Computed values

Mg4Au4AlGa3 [P-43m]
functional: DFT-r2SCAN
density of states within about 0.4 eV of the Fermi level: 0.365 states/eV per atom
highest zone-centre vibration of the computed cell: 283.4 cm⁻¹
energy of mixing from MgAuGa and MgAuAl in the F-43m structure: -1.622 meV/atom

Co2Si [Fm-3m], on the lattice of Ir2Si
functional: DFT-PBEsol
magnetic moment: 0.43 μB per atom

AuGaSn [F$\bar{4}$3m], constrained to the NiGaSn lattice
functional: DFT-HSE06
calculated band gap: 0.00 eV

As$_2$W [P6$_4$22]
functional: HISS
remark: without LO-TO splitting
highest zone-center phonon: 257 cm⁻¹

Pd$_2$PtTi [Cmcm]
functional: EAM (force field)
volume: 15.6 Å³ per atom

Cl$_2$GaI [C2/m], P = 3 GPa
functional: DFT (LDA)
calculated band gap: 2.74 eV

BeCdGe$_2$P$_4$ [I$\bar{4}$]
functional: HISS
calculated smallest direct gap: 2.326 eV
hole mass (harmonic mean over directions): 0.263 m_e

W4Se5Te3 [P3m1]
functional: r²SCAN+rVV10
electron effective mass: 0.45 electron masses

AuCdCuSnTe$_4$ [I$\bar{4}$]
functional: PET-OMAD-S (machine-learned potential)
remark: without LO-TO splitting
highest zone-center phonon: 177 cm⁻¹

RuAlCl6 [R-3m], +2% uniaxial strain along [0001], other dimensions held
functional: r²SCAN+rVV10
remark: not the ground state
magnetic moment: 0.00 μB per atom

In4LiI5 [R-3m]
functional: DFT-PBEsol
lowest optical phonon at the zone centre (negative if imaginary): 25.25 cm⁻¹

Ti2Ni [I4/mmm]
functional: DFT-PBEsol
lowest optical phonon at the zone centre (negative if imaginary): 179.1 cm⁻¹

At$_2$Zn [P$\bar{3}$m1]
functional: DFT (LDA)
elastic constant C13: 10.65 GPa
elastic constant C33: 28.70 GPa
elastic constant C44: 5.36 GPa
Poisson's ratio (Hill average): 0.310

MgSSe$_4$TeZn$_5$ [Cm]
functional: DFT-r2SCAN
electron effective mass: 0.15 electron masses

ordered Ta$_{0.5}$Nb$_{0.5}$C [R3m]
functional: optB86b-vdW
density of states within about 0.2 eV of the Fermi level: 0.105 states/eV per atom

ordered GeS$_{0.5}$Se$_{1.5}$ [Cm]
functional: SevenNet-l3i5+D3(BJ) (machine-learned potential)
remark: doubtful: it relaxed to a cell whose proportions differ from the given one's by over 8%
bulk modulus: 15 GPa